Calculated properties

| formula | case | method | remark | result |
|---|---|---|---|---|
| Si(100)(2×1)-Cl, one Cl atop each dimer atom | etch step (*Si)SiCl3 → *SiCl + SiCl2(g) (SiCl2 leaving; once the site has reacted with 2 Cl2), in-plane supercell area: 1.18 nm2 | ωB97M-V//r²SCAN+rVV10 with a CCSD(T) cluster correction | r2SCAN+rVV10 missed its lab check on barriers; includes the strain of a crowded layer | forward activation energy 1.09 eV; reverse activation energy from the adsorbed products 0.37 eV; overall activation energy with desorption included, taken as the largest climb from any state to a later one 1.09 eV |
| otherwise H-covered 4H-SiC(11-20) | reaction Cl* + H* → HCl(g) (recombinative desorption) at two bonded surface atoms (Si-Cl and C-H), 1.07 nm² cell | ωB97M-V//r²SCAN+rVV10 | r2SCAN+rVV10 missed its lab check on barriers; no saddle was found | activation energy barrier (E_a) 4.15 eV |
| hydrogen-terminated (100) surface of Si0.5Ge0.5 (2×1 reconstruction, one H per dimer atom) | reaction Si-H* + HfCl4 → Si-HfCl3* + HCl (ligand exchange on a hydrogen-ended surface), 1.22 nm² simulation cell | rev-vdW-DF2//r²SCAN+rVV10 | not checked against measurements; one random arrangement of the alloy | activation barrier relative to the adsorbed state 1.60 eV; E_TS − E(separated reactants) 1.18 eV; reverse activation energy from the adsorbed products 0.21 eV; overall reaction barrier, maximum energy rise from any state to a subsequent state, including product desorption 1.75 eV |
| clean GaN(10-10), with one Sc atom in the nearest like top site that isn't bonded to the site | reaction NH3(g) → NH2* + H* (dissociative adsorption; NH2 goes to the Ga atom and H to the N atom) at two bonded surface atoms (bare Ga and bare N), 1.32 nm² cell | ωB97M-V//r²SCAN+rVV10 | r2SCAN+rVV10 missed its lab check on barriers; the adsorbed state is at another site | activation barrier relative to the adsorbed state 1.01 eV |
| clean (001)-oriented slab of monoclinic HfO2 | etch step Br2(g) → Br (on 1 Hf and 1 O) + Br (on 2 Hf) (Br2 breaking its Br-Br bond), in-plane supercell area: 1.06 nm2 | RPBE//r²SCAN+rVV10 | not checked against measurements; a higher saddle may lie on the way; the saddle covers only a later part of the step; the surface is metastable, as it has a lower form | activation barrier relative to the adsorbed state 0.38 eV; E_TS − E_separated reactants 0.04 eV |
| Cu2O(100) with 5.6 bridging OH/nm² (model of native copper oxide) | reaction Ru(PhEt)(Et-chd) → Ru(PhEt)* + Et-chd (Ru(PhEt)(Et-chd) = (1-ethyl-1,4-cyclohexadiene)(ethylbenzene)ruthenium), 1.43 nm² periodic slab model | HSE06-D3(BJ)//r²SCAN+rVV10 | r2SCAN+rVV10 missed its lab check on barriers; a higher saddle may lie on the way; a lower path may exist; crowded by its periodic images | activation energy from the adsorbed state 2.52 eV |
| bare MgO(100) | etch step CF3I(g) → CF3 (on 2 Mg and 1 O) + I (on 2 Mg) (CF3I breaking its C-I bond), 1.41 nm² cell | rev-vdW-DF2//r²SCAN+rVV10 | not checked against measurements; a lower path may exist | activation barrier relative to the adsorbed reactants 2.02 eV; energy of the transition state with respect to the infinitely separated reactants 1.68 eV; reverse activation barrier 2.95 eV; overall barrier height (largest energy of any state relative to any preceding state) 2.02 eV |
| clean Si0.75Ge0.25(001)-2×1, strained to the lattice of Si (−1.0%) | reaction PH3(g) → PH2* + H* (dissociative adsorption) at the two atoms of one dimer (bare Si and bare Si), 2.36 nm² cell | RPBE//r²SCAN+rVV10 | r2SCAN+rVV10 missed its lab check on barriers; one random arrangement of the alloy | activation barrier relative to the adsorbed state 0.81 eV; E_TS − E(separated reactants) 0.05 eV; barrier for the reverse reaction 1.72 eV |
| amorphous Ta2O5 surface with an OH density of 4.7 nm⁻² | reaction O-H* + Ti(OiPr)4 → O-Ti(OiPr)3* + iPrOH (first ligand exchange), 1.27 nm² simulation cell | r²SCAN+rVV10 | this method missed its lab check on barriers; one patch of a glass that a learned potential made | activation barrier relative to the adsorbed state 0.71 eV; E_TS − E(separated reactants) -1.61 eV; reverse activation energy from the adsorbed products 0.44 eV; overall reaction barrier, maximum energy rise from any state to a subsequent state, including product desorption 1.25 eV |
| amorphous Si3N4 with 4.3 NH2 and 4.3 NH per nm² | reaction N-H* + Ru(acac)3 → N-Ru(acac)2* + Hacac (Ru(acac)3 = tris(acetylacetonato)ruthenium), 2.33 nm² cell | HSE06-D3(BJ)//r²SCAN+rVV10 | r2SCAN+rVV10 missed its lab check on barriers; its edge-sharing tetrahedra may be unusually reactive; one patch of a glass that a learned potential made; the slab has a lower form | activation energy from the adsorbed state 1.66 eV; energy of the transition state with respect to the separated reactants 0.35 eV |
| clean GaN(000-1)-(2×2) with Ga adatoms | reaction N2H4(g) → N2H3* + H* (dissociative adsorption; N2H3 goes to the Ga adatom and H to the N rest atom) at an adatom and the nearest rest atom (bare Ga and bare N), 1.05 nm² simulation cell | r²SCAN+rVV10 | this method missed its lab check on barriers | activation barrier relative to the adsorbed state 0.41 eV; E_TS − E(separated reactants) -1.47 eV; barrier for the reverse reaction 1.40 eV |
| clean Si(001)-(2×1) with a top layer of P | reaction 2 P (top layer) → P2(g) + a dimer vacancy (desorption of a group V dimer) at the two atoms of one dimer (bare P and bare P), 2.36 nm² simulation cell | r²SCAN+rVV10 | not checked against measurements; for the first to leave a perfect terrace; no saddle was found | activation energy barrier (E_a) 5.81 eV |
| hydroxylated α-cristobalite SiO2(101) with 4.9 single silanols per nm² | reaction O-H* + WCl5 → O-WCl4* + HCl (first ligand exchange), 1.63 nm² simulation cell | HSE06-D3(BJ)//r²SCAN+rVV10 with a ωB97M-V cluster correction | r2SCAN+rVV10 missed its lab check on barriers; a higher saddle may lie on the way; no saddle was found | activation barrier from the start of the path 0.50 eV; overall reaction barrier, maximum energy rise from any state to a subsequent state, including product desorption 0.50 eV |
| amorphous WO3 with an OH density of 4.1 nm⁻², as a model of native W oxide | reaction Ru(PhEt)(Et-chd) → Ru(PhEt)* + Et-chd (Ru(PhEt)(Et-chd) = (1-ethyl-1,4-cyclohexadiene)(ethylbenzene)ruthenium), 1.46 nm² periodic slab model | r²SCAN+rVV10 | this method missed its lab check on barriers; a lower path may exist; an electron probably moves on adsorption; crowded by its periodic images; from a constrained structure, not a true saddle; may be too low, as electrons probably enter the slab's coarsely sampled conduction band; one patch of a glass that a learned potential made; the adsorbed molecule is an ion | activation energy from the adsorbed state 1.07 eV |
| bare Cu(111) slab | reaction Et2S → C2H5S* + C2H5* (Et2S = diethyl sulfide), 0.88 nm² periodic slab model | rev-vdW-DF2//r²SCAN+rVV10 | r2SCAN+rVV10 missed its lab check on barriers; a structure isn't fully relaxed | activation energy from the adsorbed state 1.43 eV; energy of the transition state with respect to the separated reactants 0.47 eV |
| bare TiN(100) slab | reaction SiMe2(NMe2)2 → C6H17N2Si* + H* (by C-H scission, on the surface's metal atoms; SiMe2(NMe2)2 = bis(dimethylamino)dimethylsilane), 1.16 nm² periodic slab model | optB88-vdW//r²SCAN+rVV10 | r2SCAN+rVV10 missed its lab check on barriers | activation energy from the adsorbed state 1.60 eV; energy of the transition state with respect to the separated reactants 0.20 eV |
| Ru(0001) with 4.0 Cl per nm² on its terrace | etch step *RuO2Cl + *Cl → RuO2Cl2(g) (the Ru is an adatom, and takes Cl from the terrace), 1.01 nm² cell | rev-vdW-DF2//r²SCAN+rVV10 | not checked against measurements; a higher saddle may lie on the way | forward activation energy 0.53 eV; reverse activation energy from the adsorbed products 0.25 eV; overall activation energy with desorption included, taken as the largest climb from any state to a later one 5.47 eV |
| otherwise chlorine-terminated Ge(001) 2x1 surface | reaction PH3(g) → PH2* + H* (dissociative adsorption) at the two atoms of one dimer (bare Ge and bare Ge), 2.56 nm² simulation cell | r²SCAN+rVV10 | this method missed its lab check on barriers | activation barrier relative to the adsorbed state 1.02 eV; E_TS − E(separated reactants) -0.48 eV; barrier for the reverse reaction 1.29 eV |
| amorphous Al2O3 surface with an OH density of 7.2 nm⁻² | reaction BuCCH → C6H9* + H* (by C-H scission; BuCCH = 1-hexyne), 1.11 nm² periodic slab model | ωB97M-V//r²SCAN+rVV10 | r2SCAN+rVV10 missed its lab check on barriers; a lower path may exist; includes a surface proton's move; one patch of a glass that a learned potential made; the slab has a lower form | activation energy from the adsorbed state 1.54 eV |
| amorphous GeO2 | reaction Ge-O + HF → Ge-F + H-O of one molecule with one Ge-O bond, at the bond with the lowest transition state found | rev-vdW-DF2 on r²SCAN+rVV10 geometries | barely checked against measurements; a learned potential made the glass; probably about 0.2 eV too low, to judge by coupled cluster on molecules; the attacked bond doesn't fully break | E_TS − E(lowest state of the molecule beside the bond) 0.38 eV |
| amorphous Si2N2O functionalized with NH2 at 1.7/nm², OH at 3.4/nm² and NH at 3.4/nm² | reaction O-H* + Ru(tmm)(CO)3 → O-Ru(CO)3(tmm·H)* (Ru(tmm)(CO)3 = tricarbonyl(trimethylenemethane)ruthenium), 1.18 nm² periodic slab model | optB88-vdW//r²SCAN+rVV10 | r2SCAN+rVV10 missed its lab check on barriers; its edge-sharing tetrahedra may be unusually reactive; one patch of a glass that a learned potential made; the slab has a lower form | activation energy from the adsorbed state 0.98 eV; energy of the transition state with respect to the separated reactants 0.11 eV |
| bare tetragonal W2N(001), of the β-Mo2N type | reaction SiMe3(NMe2) → SiMe3* + NMe2* (SiMe3(NMe2) = (dimethylamino)trimethylsilane), 1.46 nm² periodic slab model | RPBE//r²SCAN+rVV10 | r2SCAN+rVV10 missed its lab check on barriers; a lower path may exist; a structure isn't fully relaxed; its electronic state is in doubt; the slab has a lower form | activation energy from the adsorbed state 1.10 eV; energy of the transition state with respect to the separated reactants 1.55 eV |
| Pd (111) surface, no adsorbates | etch step SF6(g) → F (on 1 Pd) + F (on 3 Pd) + SF4 (on 1 Pd), where the SF4 is held only through its F, with no bond from its S to the surface (SF6 breaking its S-F bond), in-plane supercell area: 1.05 nm2 | r²SCAN+rVV10 | not checked against measurements; r2SCAN+rVV10's magnetism here may be an artefact | activation barrier relative to the adsorbed state 0.76 eV; E_TS − E_separated reactants 0.43 eV; reverse activation barrier, E_a,rev 1.30 eV; highest overall barrier between any state and a later state on the energy profile 0.76 eV |
| HfOF2 in the amorphous phase | ligand transfer F* + SiCl4 → Cl* + SiFCl3, which hands Cl to a top Hf atom (originally bonded to 6 F), in-plane supercell area: 1.39 nm2 | r²SCAN+rVV10 | this method missed its lab check on barriers; a higher saddle may lie on the way; one site of one small amorphous model | activation barrier relative to the adsorbed state 1.09 eV; E_TS − E_separated reactants 0.38 eV; reverse activation energy from the adsorbed products 0.92 eV; overall activation energy with desorption included, taken as the largest climb from any state to a later one 1.09 eV |
| bare C54-TiSi2(001) | reaction Hf(OiPr)4 → C12H27HfO4* + H* (by C-H scission; Hf(OiPr)4 = tetraisopropoxohafnium), 1.57 nm² cell | r²SCAN+rVV10 | this method missed its lab check on barriers; includes a rearrangement of the surface; the slab has a lower form | activation energy from the adsorbed state 1.10 eV |
| hydroxylated (-111) surface of monoclinic ZrO2, with 4.5 bridging OH groups per nm² | reaction O-H* + MoOCl4 → O-MoOCl3* + HCl, 1.33 nm² periodic slab model | optB88-vdW//r²SCAN+rVV10 | r2SCAN+rVV10 missed its lab check on barriers; a lower path may exist; includes a rearrangement of the surface | activation energy from the adsorbed state 0.43 eV |
| pristine amorphous InGaZnO4 | etch step CF3I(g) → CF3 (on 1 O) + I (on 2 Zn) (CF3I breaking its C-I bond), lateral cell size: 1.16 nm² | HSE06-D3(BJ)//r²SCAN+rVV10 | not checked against measurements; one patch of a glass that a learned potential made | activation barrier relative to the adsorbed reactants 1.79 eV; energy of the transition state with respect to the infinitely separated reactants 0.77 eV; reverse activation barrier 3.93 eV |
| uncovered Rh(111) surface | reaction OMe* + H* → MeOH (ligand's removal by adsorbed hydrogen; following MeOH → OMe* + H*), 0.99 nm² simulation cell | RPBE//r²SCAN+rVV10 | not checked against measurements; its electronic state is in doubt; r2SCAN+rVV10's magnetism here may be an artefact | activation energy barrier (E_a) 0.84 eV; reverse activation energy from the adsorbed products 0.96 eV |
| amorphous Zr2Al2O7 | reaction Al-O + H2O → Al-OH + H-O of one molecule with one Al-O bond, at one 1.81 Å bond picked as typical, with the attacked Al bonded to 5 O, and the leaving O to 1 Al and 2 Zr at angles of 112° and 133° to the bond | rev-vdW-DF2 on r²SCAN+rVV10 geometries | barely checked against measurements; a learned potential made the glass; other bonds change too; probably about 0.2 eV too low, to judge by coupled cluster on molecules; the search is unsure in glasses with a metal; includes the molecule's move from another atom, where it may react more easily; the attacked bond doesn't fully break; a higher saddle may lie on the way | E_TS − E(lowest state of the molecule beside the bond) 0.37 eV |
| Mo(110) with a (2×1) overlayer of 0.5 ML O in threefold hollow sites | reaction aniline → C6H6N* + H* (by C-H scission, on the surface's metal atoms), 1.12 nm² periodic slab model | RPBE//r²SCAN+rVV10 | r2SCAN+rVV10 missed its lab check on barriers | activation energy from the adsorbed state 1.23 eV; energy of the transition state with respect to the separated reactants 1.30 eV |
| hydrogenated amorphous silicon carbonitride (SiCN:H) with 39% H (modelled as Si36N22C28H54) | reaction Si-CH3 + NH3 → Si-NH2 + CH4 of one molecule with one Si-CH3 bond, at one 1.87 Å bond picked as typical, with the attacked Si bonded to 2 N and 2 C, and the leaving C to 3 H and 1 Si at angles of 107°, 111° and 115° to the bond | r²SCAN+rVV10 | barely checked against measurements; the glass is a bond-switching model; other bonds change too; probably about 0.2 eV too low, to judge by coupled cluster on molecules; includes the molecule's move from another atom, where it may react more easily | E_TS − E(lowest state of the molecule beside the bond) 1.38 eV |
| amorphous TiO2 surface with an OH density of 4.1 nm⁻² | reaction MoOF4 → MoOF3* + F*, 1.46 nm² periodic slab model | r²SCAN+rVV10 | this method missed its lab check on barriers; a lower path may exist; one patch of a glass that a learned potential made | activation energy from the adsorbed state 0.75 eV; energy of the transition state with respect to the separated reactants -0.75 eV |